DFT results

When GeSbSe [C2/m, No. 12] is calculated with the study of doping limits (r2SCAN+rVV10, against HSE06's band edges), the p-type Fermi level limit above Ev is -0.08 eV.
When Y₂₇SbN₂₆ [Fm3̄m, No. 225] is calculated with r2SCANh, the net magnetic moment μ is 0.00 Bohr magnetons per atom.
When the (100) surface of orthorhombic MgSiN2 [Pna21] is calculated with HSE06, as a correction to r2SCAN+rVV10, the HSE06 ionization potential of the most stable surface is 6.20 eV and the electron affinity χ calculated with HSE06 is 0.63 eV.
In the lab, Na2O2 (P-62m) shows a formation enthalpy of -510.9 kJ/mol (298 K). We ran DFT-HSE06 on Na₂O₂ (disodium peroxide) [Immm, No. 71] and found that its ΔEf is -1.05 eV/atom.
We ran r2SCAN+U on ludwigite-type Ni₂AlO₂(BO₃) and found that its mean atomic volume is 8.9 A^3/atom.
When Si at an interstitial site in pyrochlore cadmium pyrotantalate is calculated with a hydrogen-like model (on r2SCAN's band mass) (remark: a hydrogen-like estimate), the position of the defect's donor level below E_CBM is 0.00 eV.
When CsAgPSe₃ [P2₁/c, No. 14] is calculated with r2SCAN+rVV10, the ΔEf is -0.63 eV/atom.
We ran r2SCAN+rVV10 on the (210) facet of BaWO₃ [Pm3̄m, No. 221] and found that its work function is 2.30 eV.
We ran r2SCAN+rVV10 on the (0001) facet of Sc₅Te₃ [P6₃/mcm, No. 193] and found that its E_surf is 0.94 J/m².
We ran DFT-r2SCAN on Fe₈Ni [I4/mmm, No. 139] and found that its net magnetic moment μ is 2.48 Bohr magnetons per atom.
We ran rev-vdW-DF2 on TlSbO₂ [C2/c, No. 15] and found that its ΔEf is -1.16 eV/atom.
In the lab, In2Ge2O7 (C2/m) shows a band gap of 4.43 eV. We ran G0W0@r2SCAN on pyrochlore indium digermanate (atoms: as cut) and found that its theoretical Eg^QP (G₀W₀) is 3.50 eV.
We ran DFT-r2SCAN on PaFeAl [C2/m, No. 12] and found that its root-mean-square band velocity at EF is 2.58 10⁵ m/s, its a-axis plasma frequency is 2.26 eV, its plasma frequency for light polarized along b is 2.15 eV and its intraband plasma frequency for c-axis polarisation is 2.16 eV.
We ran DFT-r2SCAN on Mg4CuIn3 [P4/mmm] and found that its mean atomic volume is 20.8 A^3/atom.
When the (010) facet of FeTiO₃ (ferrous titanate) [P1̄, No. 2] (on: cation) is calculated with r2SCAN+U (remark: with the H2O split), the energy change upon H₂O adsorption on a metal or metalloid ion is -1.31 eV and the E_ads(H₂O) − E_ads(NH₃) on a metal or metalloid ion is 0.02 eV.
When La28Pd11Ge [Cm] is calculated with DFT-r2SCAN, the theoretical bandgap is 0.00 eV.